Compound, Method, Remark, Result
orthorhombic BaSi2O5(100) on top of rhombohedral SmSI(0001), r2SCAN+rVV10, -, work of separation W_sep 0.206 J/m^2; shortest interatomic distance across the interface 3.29 Å; interface dipole (ID) -0.286 eV
"hexagonal La(0001) on top of hexagonal Ru(10-10), lattice match 4", r2SCAN+rVV10, -, work of separation W_sep 4.05 J/m^2; shortest interatomic distance across the interface 2.45 Å; ΔΦ (La relative to Ru) -1.53 eV
hexagonal MoC(10-10) on top of hexagonal TiB2(10-11), r2SCAN+rVV10, -, work of separation W_sep 4.26 J/m^2; shortest interatomic distance across the interface 1.71 Å; ΔΦ (MoC relative to TiB2) 0.723 eV
"P63/mmc Zr(10-10) on Pna21 CdP2(010), fit 2", r2SCAN+rVV10, this method failed a lab check: work of separation, work of separation W_sep 3.44 J/m^2
Fm-3m YH2(111) on P21/m HfTe3(001), r2SCAN+rVV10, -, work of separation W_sep 1.11 J/m^2; shortest interatomic distance across the interface 2.84 Å; ΔΦ (YH2 relative to HfTe3) -2.12 eV
bcc Na(100) on top of cubic LiZn(100), r2SCAN+rVV10, -, work of separation W_sep 0.738 J/m^2; shortest interatomic distance across the interface 2.93 Å; ΔΦ (Na relative to LiZn) -0.691 eV
cubic Pd3Sn(110) on top of cubic CoGa(110), r2SCAN+rVV10, -, work of separation W_sep 3.22 J/m^2; shortest interatomic distance across the interface 2.59 Å; ΔΦ (Pd3Sn relative to CoGa) -0.701 eV
rhombohedral B13C2(0001) on top of hexagonal Mg(0001), r2SCAN+rVV10, -, work of separation W_sep 2.68 J/m^2; shortest interatomic distance across the interface 2.19 Å; ΔΦ (B13C2 relative to Mg) 1.13 eV
β′-NbRu(110) on top of orthorhombic Pb2OClF(010), r2SCAN+rVV10, this method failed a lab check: work of separation, work of separation W_sep 0.957 J/m^2
hexagonal Ru(0001) on top of tetragonal TiAl(101), r2SCAN+rVV10, -, work of separation W_sep 5.04 J/m^2; shortest interatomic distance across the interface 2.36 Å; ΔΦ (Ru relative to TiAl) 0.725 eV
C2/c PrNbO4(010) on P63mc ZnO(11-20), r2SCAN+rVV10, -, work of separation W_sep 1.80 J/m^2; shortest interatomic distance across the interface 1.95 Å; interface dipole (ID) -0.0306 eV
"bcc Li(100) on top of rutile RuO2(100), lattice match 3", r2SCAN+rVV10, -, work of separation W_sep 4.59 J/m^2; shortest interatomic distance across the interface 1.78 Å; ΔΦ (Li relative to RuO2) -2.70 eV
Im-3m Ta(111) on P-3m1 Ta2C(0001), r2SCAN+rVV10, -, work of separation W_sep 4.56 J/m^2; shortest interatomic distance across the interface 2.60 Å; ΔΦ (Ta relative to Ta2C) -1.11 eV
R-3m BaNiF6(11-20) on P63/mmc MoSe2(0001), r2SCAN+rVV10, -, work of separation W_sep 0.368 J/m^2; shortest interatomic distance across the interface 2.84 Å; interface dipole (ID) 1.87 eV
tetragonal Ti5Si4(100) on top of TiO2(110) (P42/mnm), r2SCAN+rVV10, this method failed a lab check: work of separation, work of separation W_sep 2.31 J/m^2
"hexagonal NdGa2(10-12) on top of hexagonal LaGa2(10-12), lattice match 3", r2SCAN+rVV10, -, work of separation W_sep 2.97 J/m^2; shortest interatomic distance across the interface 2.48 Å; ΔΦ (NdGa2 relative to LaGa2) -1.33 eV
P63/mmc Pt2Si3(0001) on Im-3m Mo(111), r2SCAN+rVV10, -, work of separation W_sep 4.21 J/m^2; shortest interatomic distance across the interface 2.46 Å; ΔΦ (Pt2Si3 relative to Mo) 0.201 eV
X1-La2SiO5(010) on top of TiO2(100) (P42/mnm), r2SCAN+rVV10, -, work of separation W_sep 0.939 J/m^2; shortest interatomic distance across the interface 1.80 Å; interface dipole (ID) -1.23 eV
Pt(111) on Zr-ended orthorhombic perovskite-type CaZrO3(010), r2SCAN+rVV10, this method failed a lab check: a work of adhesion's change between two substrates, work of separation W_sep 1.61 J/m^2; adhesion work (no more than twice the surface energy of the metal) 1.61 J/m^2; θc 103 deg
Imma Ca3GeO(121) on Pm-3m Ca3SnO(110), r2SCAN+rVV10, -, work of separation W_sep 2.13 J/m^2; shortest interatomic distance across the interface 2.37 Å; interface dipole (ID) -0.169 eV
X1-La2SiO5(010) on top of zinc-blende ZnTe(110), r2SCAN+rVV10, -, work of separation W_sep 0.637 J/m^2; shortest interatomic distance across the interface 1.89 Å; interface dipole (ID) -0.314 eV
"fcc Al(110) on top of trigonal BaMg2Bi2(10-11), lattice match 4", r2SCAN+rVV10, this method failed a lab check: work of separation, work of separation W_sep 0.779 J/m^2
"cubic SrS(100) on top of cubic PbSe(100), lattice match 2", r2SCAN+rVV10, -, work of separation W_sep 0.435 J/m^2; shortest interatomic distance across the interface 2.97 Å; interface dipole (ID) -0.672 eV
bilayer of YGaI, r2SCAN+rVV10, -, ideal work of separation 0.237 J/m^2; shear stiffness Ks 9.83 GPa/nm; vertical separation Δz from the lower layer's top atom to the upper layer's bottom atom 3.44 Å